Simulation summary

| Crystal | Theory | Remark | Result |
|---|---|---|---|
| NaCl(100) (Fm$\bar{3}$m) with a SrHg(100) (Pm$\bar{3}$m) overlayer, lattice match 2 | r²SCAN+rVV10 with HSE06 band edges | this method failed a lab check: a barrier's change between two metals on one substrate | electron Schottky barrier 2.40 eV; hole Schottky barrier 4.28 eV |
| 4H-SiC/amorphous Y$_{0.5}$Zr$_{0.5}$O$_{1.07}$N$_{0.46}$ interface | r²SCAN with hybrid band edges | a learned potential made the glass; this method failed a lab check: barrier for electrons | CBO (insulator relative to the semiconductor) -0.0960 eV |
| AgCuS(010) (Cmcm) with a Fe$_{3}$Si(100) (Fm$\bar{3}$m) overlayer | r²SCAN+rVV10 with HSE06 band edges | this method failed a lab check: a barrier's change between two metals on one substrate | electron Schottky barrier 0.458 eV; hole Schottky barrier 0.671 eV |
| monolayer WSe2 on Hf(0001) | r²SCAN+rVV10 with HSE06 band edges | this method failed a lab check: a barrier's change between two contacts, against spectra | electron Schottky barrier 0.737 eV; hole Schottky barrier 1.01 eV |
| Ca$_{2}$Ge(100) (Pnma) with a Pb(110) (Fm$\bar{3}$m) overlayer, lattice match 2 | r²SCAN+rVV10 with HSE06 band edges | this method failed a lab check: a barrier's change between two metals on one substrate | electron Schottky barrier 0.375 eV; hole Schottky barrier 0.320 eV |
| Ag$_{2}$O$_{3}$(010) (Fdd2) with a NiSi$_{2}$(110) (Fm$\bar{3}$m) overlayer | r²SCAN+rVV10 with HSE06 band edges | this method failed a lab check: a barrier's change between two metals on one substrate | electron Schottky barrier 0.220 eV; hole Schottky barrier 1.48 eV |
| BaAl$_{2}$O$_{4}$(0001) (P6$_{3}$22) with a Ti$_{6}$O(0001) (P$\bar{3}$1c) overlayer | r²SCAN+rVV10 with HSE06 band edges | this method failed a lab check: a barrier's change between two metals on one substrate | electron Schottky barrier 1.12 eV; hole Schottky barrier 4.51 eV |
| Sm$_{2}$O$_{2}$S(01$\bar{1}$1) (P$\bar{3}$m1) with a Re(10$\bar{1}$0) (P6$_{3}$/mmc) overlayer | r²SCAN+rVV10 with HSE06 band edges | this method failed a lab check: a barrier's change between two metals on one substrate; 4f levels left out | electron Schottky barrier 1.19 eV; hole Schottky barrier 2.75 eV |
| AlInAs$_{2}$(112) (P$\bar{4}$m2) [zincblende (110)] with an Al(110) (Fm$\bar{3}$m) overlayer | r²SCAN+rVV10 with HSE06 band edges | this method failed a lab check: a barrier's change between two metals on one substrate | electron Schottky barrier 0.576 eV; hole Schottky barrier 0.822 eV |
| BaSiO$_{3}$(001) (P2$_{1}$2$_{1}$2$_{1}$) with a MoP(10$\bar{1}$0) (P$\bar{6}$m2) overlayer | r²SCAN+rVV10 with HSE06 band edges | this method failed a lab check: a barrier's change between two metals on one substrate | electron Schottky barrier 3.68 eV; hole Schottky barrier 2.78 eV |
| ZnGa$_{2}$Se$_{4}$(100) (I$\bar{4}$) with an Ac(100) (Fm$\bar{3}$m) overlayer | r²SCAN+rVV10 with HSE06 band edges | this method failed a lab check: a barrier's change between two metals on one substrate | electron Schottky barrier 0.566 eV; hole Schottky barrier 1.86 eV |
| P-3m1 Sb2Te(0001) on P63/mmc MoS2(0001) | r²SCAN+rVV10 with HSE06 band edges | this method failed a lab check: a barrier's change between two metals on one substrate | electron Schottky barrier 0.263 eV; hole Schottky barrier 1.18 eV |
| Ba$_{2}$ZnAs$_{2}$(010) (Ibam) with an Ag(110) (Fm$\bar{3}$m) overlayer | r²SCAN+rVV10 with HSE06 band edges | this method failed a lab check: a barrier's change between two metals on one substrate | electron Schottky barrier 0.426 eV; hole Schottky barrier 0.690 eV |
| Fm-3m Au(110) on Cmcm BaPdS2(110) | r²SCAN+rVV10 with HSE06 band edges | this method failed a lab check: a barrier's change between two metals on one substrate | electron Schottky barrier 0.144 eV; hole Schottky barrier 1.06 eV |
| SrZnO$_{2}$(001) (Pnma) with an Al(111) (Fm$\bar{3}$m) overlayer | r²SCAN+rVV10 with HSE06 band edges | this method failed a lab check: a barrier's change between two metals on one substrate | electron Schottky barrier 0.303 eV; hole Schottky barrier 3.55 eV |
| BeO(10$\bar{1}$0) (P6$_{3}$mc) with a NbN(100) (Fm$\bar{3}$m) overlayer | r²SCAN+rVV10 with HSE06 band edges | this method failed a lab check: a barrier's change between two metals on one substrate | electron Schottky barrier 4.50 eV; hole Schottky barrier 5.09 eV |